Computed values

According to r2SCAN meta-GGA, H_O in a-InGeO (In:Ge = 5:1) (mean over sites, Fermi level at the conduction band minimum, against ½O2 and ½H2) (remark: a learned potential made the glass; not checked against measurements) has an energy of formation for charge state +1 of 2.73 eV. According to rev-vdW-DF2//r²SCAN+rVV10, the reaction Sc(NMe2)2* + F* + Ga(NMe2)3(g) → Sc(NMe2)3* + GaF(NMe2)2(g) at a top Sc atom (originally bonded to 5 F) on 5-fold site on the ScF3(100) surface (1.62 nm² cell) (remark: not checked against measurements; a state may be metastable; includes a rearrangement of the surface) has a ΔE of ligand uptake of 0.79 eV. At the r²SCAN+rVV10 level, the band of the antisymmetric C-H stretch of CH3 bonded to Si (6 modes per cell) at the reacting site before the step O-SiMe3* + Al2Me6 → O-Al2Me5* + SiMe4 (earlier: SiMe3(NMe2) binds at O-H and loses NMe2 as HNMe2) on α-cristobalite SiO2(101) with 4.9 single silanols per nm² (1.6 nm² cell) (remark: not checked against measurements) shows an IR intensity per cell with the field normal to the surface of 17 km/mol. At the HSE06 hybrid DFT level, the point defect Pt_Ge in rutile GeO2 (in its lowest form at each charge) (remark: the supercell may bias an open shell's anisotropy; not checked against measurements) shows a lowest eigenvalue of the elastic dipole tensor in charge state +1, with the Fermi level at the VBM (positive for lattice expansion) of 4.3 eV, an intermediate principal value of the force dipole tensor (elastic dipole, positive for dilation of the crystal) in the +1 charge state, E_F at the valence band top of 6.3 eV and a largest elastic dipole eigenvalue at charge +1, Fermi energy at the valence-band maximum (positive if the lattice expands) of 13.4 eV. According to rev-vdW-DF2//r²SCAN+rVV10, the etch step (*Ge)(*Si)(*SiCl)GeCl + H(g) → (*Si)(*SiCl)GeHCl + *Ge• (H• breaking the Ge-Ge back bond) on Cl-terminated Si0.5Ge0.5(100)-(2×1) with one Cl per dimer atom (at a site with one Ge that starts bonded to Cl at 2.16, Si at 2.40, Si at 2.47 and Ge at 2.44 Å, whose 2.44 Å bond breaks, 1.22 nm² cell) (remark: not checked against measurements; one random arrangement of the alloy) has a reaction energy ΔE_r (product relative to isolated reactants) of -1.02 eV. According to HISS, an In vacancy near the interface of Al2O3 on As-terminated In0.5Ga0.5As(001) (8.4 Å into the In0.5Ga0.5As from interface 2, the lower As-terminated (001) face of In0.5Ga0.5As against Al2O3, at a site bonded to 4 As) (remark: one site in one model; a metastable level in HSE06; the defect moves or rebonds away from this site; a broken-symmetry spin state; the same calculation in HSE06 missed its lab check) has a Fermi level position above the In0.5Ga0.5As VBM where the stable charge state changes between 0 and -1 of 0.18 eV. At the r2SCAN meta-GGA level, vacancy-assisted beryllium migration in WC in P-6m2, #187 (on W's site, paired with a vacancy of W) shows a Bader charge on Be in the most stable configuration of 1.65 e, a magnetic moment of Be in the lowest-energy state of 0 μB, a relaxation volume Ω_rel of the lowest-energy state of -3.6 Å3, a minimum Be-C distance in the ground state of 1.84 Å and a minimum Be-W distance in the ground state of 2.30 Å. According to r2SCAN meta-GGA, the (O_i–Sn_In) defect complex in c-In2O3 (in its lowest form at each charge) (remark: not checked against measurements) has a relaxation volume in charge state +1 with the Fermi level at the valence band maximum of 6.7 Å3, a relaxation volume in charge state +1 with the Fermi level at the conduction band minimum of 12.1 Å3, a (dE_f/dε_∥)_min over orientations, (001) biaxial strain, tension positive, q = +1, E_F = E_VBM of -98 meV/%, a biaxial strain coefficient of the defect formation energy ((001) plane, tensile positive), highest value over all orientations, charge state +1, Fermi energy at the valence-band edge of -39 meV/%, a dE_f/dε for uniaxial stress ∥ [110] (ε > 0 in tension, q = +1, E_F = E_VBM, min. over orientations) of -81 meV/% and a maximum strain derivative of the defect formation energy over orientations, uniaxial tension along [110], charge state +1, Fermi level at the VBM of 14 meV/%. At the PBEsol on r²SCAN geometries level, iron impurity atoms dissolved in NbAl3 in I4/mmm, #139 (rich limits set by the pure elements or spontaneous vacancies, ignoring other compounds) (remark: the same calculation in r2SCAN missed its lab check) shows an equilibrium activation energy for diffusion by the Al vacancy mechanism, relative to its most stable site (Nb-rich limit) of 2.85 eV and an equilibrium activation energy Q for diffusion via Al vacancies in the Al-rich limit, measured from its lowest-energy site of 5.05 eV. At the RPBE on rescaled r²SCAN geometries level, a free-standing 1.96 nm thick (111) film of Al2Sc in Fd-3m (17 atomic layers, both faces Al-terminated and cut 1.64 Å above the next Sc layer) (remark: not checked against measurements) shows an energy per atom relative to the bulk crystal at 0 K (excess atoms referenced to Al metal) of 0.097 eV/atom and a nominal-area surface energy γ (0 K, excess atoms at the chemical potential of bulk Al metal) of 0.82 J/m². At the r2SCAN meta-GGA level, the point defect Sb_Ni in Ni2Si in Pnma, #62 (the lowest of the inequivalent sites, rich limits set by the pure elements or spontaneous vacancies, ignoring other compounds) (remark: not checked against measurements) shows a solution energy of Sb under Ni-rich conditions, relative to bulk Sb of 4.44 eV and a solution energy of Sb under Si-rich conditions, relative to bulk Sb of 3.65 eV. According to r2SCAN meta-GGA, the point defect Be_Zr in ordered Hf0.5Zr0.5O2 in Cmmm, #65 has a beryllium Bader net charge at a total defect charge of +3 of 1.77 e, a beryllium Bader net charge at a total defect charge of +2 of 1.77 e and a beryllium Bader net charge at a total defect charge of -2 of 1.77 e. At the PW6B95-D3(BJ)//ωB97X-D3(BJ) level, RhCl3 + PH3 → Rh(PH2)Cl2 + HCl (gas-phase protonolysis) (remark: the same calculation in ωB97M-V missed its lab check on transition metals' reaction enthalpies; a ground state's spin is unsure) shows an enthalpy change of the reaction at 298 K of -73.2 kJ/mol. According to HSE06 hybrid DFT, the point defect Pt_Si in 3C-SiC (3C polytype, charge -1, spin 3/2, about Td symmetry, nucleus: C with 4 Si at 1.88 to 1.89 Å, 3.62 Å from the atom with the most spin, mean of 12 alike) has a principal ¹³C hyperfine coupling constant of smallest magnitude of 0.48 MHz, an intermediate-magnitude principal value of the ¹³C hyperfine tensor of 0.75 MHz, a largest-magnitude principal value of the ¹³C hyperfine tensor of 1.18 MHz and a core-polarization contribution to the ¹³C isotropic hyperfine coupling constant of -0.14 MHz. At the HSE06 hybrid DFT level, a gallium vacancy near the interface of SiO2 with the (1-100) surface of GaN (4.3 Å into the GaN from interface 2, at a site bonded to 4 N) (remark: one site in one model; this method missed its lab check) shows a Fermi level position above the GaN VBM where the stable charge state changes between 0 and -1 of 1.36 eV, a depth of the (0/-1) level below the GaN conduction band minimum of 1.85 eV, an E_t − E_v (0/-1), a-SiO2 of 2.63 eV, a depth of the (0/-1) defect level below the conduction band edge of amorphous SiO2 of 4.84 eV, a Fermi level position above the GaN VBM where the stable charge state changes between -1 and -2 of 1.87 eV and a depth of the (-1/-2) level below the GaN conduction band minimum of 1.34 eV. According to CCSD(T)//ωB97X-D3(BJ), gaseous MoO2Cl2(OH2) (name: aquadichlorodioxomolybdenum) (remark: not checked against measurements) has an IE_v of 11.68 eV, an adiabatic ionization energy of 10.48 eV, a VEA of 1.13 eV, an EA_ad (anion is a loosely bound fragment complex) of 2.59 eV and an anion VDE (anion is a weakly bound complex of fragments) of 3.32 eV.